formula; symmetry; system; experiment; theory; result
beta-Sn3N4; P63/m; -; Sn3N4 (γ, spinel, Fd-3m): band gap 1.55 eV; r²SCAN; calculated direct band gap 0.540 eV
SrAl₂SnO₆; R32; at 12 GPa; -; PBE0; calculated electronic band gap 3.07 eV
Li₃Ni₃VO₈; R3̄m; -; -; PBE+U; E_f -1.73 eV atom⁻¹
BiPd; P6₃/mmc; -; -; GGA-PBEsol; "electronic DOS in a window of about ±0.2 eV centered on the Fermi energy 0.478 states/eV per atom; mean Fermi velocity ⟨v_F⟩ 8.554 10⁵ m/s"